Simulation summary

Q: What does DFT-PBEsol give for alpha-PbO2-type magnesium hydride (relaxed from the Pbcn phase)?
A: The Voigt–Reuss–Hill shear modulus is 32.61 GPa, the Young's modulus E in the Hill approximation is 80.06 GPa, the energy relative to the rutile phase is -2.13 meV/atom, the Poisson's ratio (Voigt–Reuss–Hill average) is 0.228 and the polycrystalline longitudinal sound velocity is 7.888 km/s.

Task: estimate the MACE-MPA-0 (machine-learned potential) result for Lu6CoRhNi4 (No. 139).
Answer: Voigt–Reuss–Hill shear modulus 43.11 GPa, Young's modulus E in the Hill approximation 112.8 GPa, highest Γ-point phonon frequency of the simulation cell 140.7 cm⁻¹, ΔH_mix relative to Lu3RhNi2 (P4/mmm) and Lu3CoNi2 (P4/mmm) 3.741 meV/atom, Poisson's ratio (Voigt–Reuss–Hill average) 0.308 and polycrystalline longitudinal sound velocity 3.756 km/s

Task: estimate the PET-MAD-S 1.6 (machine-learned potential) result for CaAlIn5 (No. 123).
Answer: Voigt–Reuss–Hill shear modulus 4.78 GPa, Young's modulus E in the Hill approximation 13.78 GPa, C11 47.76 GPa, C12 33.51 GPa, C13 35.39 GPa and C33 51.28 GPa

Task: estimate the DFT-PBEsol result for CsAlSeS (No. 40).
Answer: Voigt–Reuss–Hill shear modulus 6.63 GPa, Young's modulus E in the Hill approximation 17.26 GPa, highest Γ-point phonon frequency of the simulation cell 492.6 cm⁻¹, ΔH_mix relative to CsAlS2 (Ama2) and CsAlSe2 (Ama2) -6.408 meV/atom, Poisson's ratio (Voigt–Reuss–Hill average) 0.302 and polycrystalline longitudinal sound velocity 2.698 km/s

Task: estimate the PET-MAD-S 1.6+D3(BJ) (machine-learned potential) result for Cd7S2Se3Te2 (No. 160).
Answer: Voigt–Reuss–Hill shear modulus 15.03 GPa, Young's modulus E in the Hill approximation 40.93 GPa, C11 73.61 GPa, C12 38.37 GPa, C13 35.18 GPa and C33 80.07 GPa

Q: What does PET-OMat-S (machine-learned potential) give for YRu2GeSi (No. 107)?
A: The Voigt–Reuss–Hill shear modulus is 67.08 GPa, the Young's modulus E in the Hill approximation is 174.0 GPa, the C11 is 241.5 GPa, the C12 is 98.32 GPa, the C13 is 100.9 GPa and the C33 is 204.0 GPa.

Task: estimate the PET-MAD-S 1.6 (machine-learned potential) result for ZrVWSi6 (No. 42).
Answer: Voigt–Reuss–Hill shear modulus 120.0 GPa, Young's modulus E in the Hill approximation 284.9 GPa, Poisson's ratio (Voigt–Reuss–Hill average) 0.187, polycrystalline longitudinal sound velocity 6.926 km/s, shear sound speed (polycrystalline) 4.298 km/s and Debye temperature from elastic constants 584.7 K

Q: What does PET-OMat-S (machine-learned potential) give for Ta6Ge2P (No. 189)?
A: The Voigt–Reuss–Hill shear modulus is 96.42 GPa, the Young's modulus E in the Hill approximation is 249.2 GPa, the C11 is 321.1 GPa, the C12 is 144.1 GPa, the C13 is 143.8 GPa and the C33 is 293.0 GPa.

Q: What does PET-MAD-S 1.6 (machine-learned potential) give for LiTlGeF6 (No. 149)?
A: The Voigt–Reuss–Hill shear modulus is 13.67 GPa, the Young's modulus E in the Hill approximation is 35.81 GPa, the C11 is 49.87 GPa, the C12 is 21.05 GPa, the C13 is 20.57 GPa and the C33 is 58.66 GPa.

Q: What does MACE-MPA-0 (machine-learned potential) give for PtPbBiO6 (No. 149)?
A: The Voigt–Reuss–Hill shear modulus is 32.49 GPa, the Young's modulus E in the Hill approximation is 80.18 GPa, the C11 is 140.7 GPa, the C12 is 65.60 GPa, the C13 is 24.98 GPa and the C33 is 41.76 GPa.

Q: What does Stillinger-Weber (force field) give for ordered ZnS0.8Se0.2 (No. 44)?
A: The Voigt–Reuss–Hill shear modulus is 28.04 GPa, the Young's modulus E in the Hill approximation is 75.46 GPa, the Poisson's ratio (Voigt–Reuss–Hill average) is 0.345, the polycrystalline longitudinal sound velocity is 5.243 km/s, the shear sound speed (polycrystalline) is 2.547 km/s and the Debye temperature from elastic constants is 311.2 K.

Q: What does DFT-PBEsol give for CaY2F8 (No. 12)?
A: The Voigt–Reuss–Hill shear modulus is 26.74 GPa, the Young's modulus E in the Hill approximation is 69.61 GPa, the Poisson's ratio (Voigt–Reuss–Hill average) is 0.302, the polycrystalline longitudinal sound velocity is 5.109 km/s and the shear sound speed (polycrystalline) is 2.723 km/s.

Task: estimate the PET-MAD-S 1.6 (machine-learned potential) result for Hg2Pb2AsP2Sb (No. 5).
Answer: Voigt–Reuss–Hill shear modulus 15.65 GPa, Young's modulus E in the Hill approximation 42.30 GPa, Poisson's ratio (Voigt–Reuss–Hill average) 0.352, polycrystalline longitudinal sound velocity 3.026 km/s, shear sound speed (polycrystalline) 1.447 km/s and Debye temperature from elastic constants 156.2 K

Task: estimate the PET-MAD-S 1.6 (machine-learned potential) result for VNO (No. 14).
Answer: Voigt–Reuss–Hill shear modulus 96.19 GPa, Young's modulus E in the Hill approximation 252.6 GPa, Poisson's ratio (Voigt–Reuss–Hill average) 0.313, polycrystalline longitudinal sound velocity 8.437 km/s, shear sound speed (polycrystalline) 4.400 km/s and Debye temperature from elastic constants 704.2 K

Q: What does MACE-MPA-0 (machine-learned potential) give for AgInI4 (No. 82)?
A: The Voigt–Reuss–Hill shear modulus is 2.55 GPa, the Young's modulus E in the Hill approximation is 6.48 GPa, the C11 is 6.68 GPa, the C12 is 2.04 GPa, the C13 is 5.47 GPa and the C33 is 9.75 GPa.

Task: estimate the MACE-MPA-0 (machine-learned potential) result for Sc4IrPd3 (No. 123).
Answer: Voigt–Reuss–Hill shear modulus 39.47 GPa, Young's modulus E in the Hill approximation 106.1 GPa, C11 157.1 GPa, C12 91.47 GPa, C13 96.99 GPa and C33 140.2 GPa